- film of TiSb$_{2}$ (110) on ZrSiO$_{4}$ (110): r²SCAN+rVV10 with HSE06 band edges (remark: this method failed a lab check: a barrier's change between two metals on one substrate) n-type Schottky barrier height 1.89 eV, p-type Schottky barrier height 4.60 eV
- Fm-3m Ir(111) on Fm-3m CaO(100): r²SCAN+rVV10 with HSE06 band edges (remark: this method failed a lab check: a barrier's change between two metals on one substrate) n-type Schottky barrier height 2.81 eV, p-type Schottky barrier height 2.50 eV
- substitutional Nb on the Ti site at the C49-TiSi$_{2}$(010)/Si$_{0.5}$Ge$_{0.5}$(001) interface, at a coverage of 1.62 × 10¹⁴ atoms cm⁻²: HSE06 (remark: an idealized interface; the same calculation in r2SCAN failed its lab check) electron injection barrier at the contact 0.57 eV, SBH for holes 0.36 eV
- film of LaMg$_{2}$ (111) on MgAs$_{4}$ (100): r²SCAN+rVV10 with HSE06 band edges (remark: this method failed a lab check: a barrier's change between two metals on one substrate) n-type Schottky barrier height 0.39 eV, p-type Schottky barrier height 1.02 eV
- Be on O-terminated diamond (111): r²SCAN with HSE06 band edges (remark: this method failed its lab check) n-type Schottky barrier height 0.55 eV, p-type Schottky barrier height 4.75 eV
- Al on ZnO (000-1): r²SCAN with HSE06 band edges (remark: this method failed its lab check) n-type Schottky barrier height -0.40 eV, p-type Schottky barrier height 2.90 eV [lab value: Al on ZnO: Schottky barrier for electrons = 0 eV (single crystal, nonpolar face, vacuum-cleaved)]
- Pb (111)–ZnF$_{2}$ (110) interface: r²SCAN+rVV10 with HSE06 band edges n-type Schottky barrier height 0.60 eV
- Ti$_{5}$Sn$_{3}$ on 6H-SiC (0001): r²SCAN with HSE06 band edges (remark: this method failed its lab check) n-type Schottky barrier height 0.66 eV, p-type Schottky barrier height 2.25 eV
- Ni on ZnO(10-10): r²SCAN with HSE06 band edges (remark: this method failed its lab check) n-type Schottky barrier height 0.21 eV, p-type Schottky barrier height 2.29 eV [lab value: Ni on ZnO: Schottky barrier for electrons = 0.613 eV (MSM photodetector contact)]
- film of NiAl (110) on HoNiSb (110): r²SCAN+rVV10 with HSE06 band edges (remark: this method failed a lab check: a barrier's change between two metals on one substrate; 4f levels left out) n-type Schottky barrier height 0.10 eV, p-type Schottky barrier height 0.31 eV
- Os (0001)–ZnWO$_{4}$ (010) interface: r²SCAN+rVV10 with HSE06 band edges n-type Schottky barrier height 0.52 eV
- ScSi on Si (001), with Ga segregated at the interface: r²SCAN with HSE06 band edges (remark: this method failed its lab check) n-type Schottky barrier height 0.42 eV, p-type Schottky barrier height 0.69 eV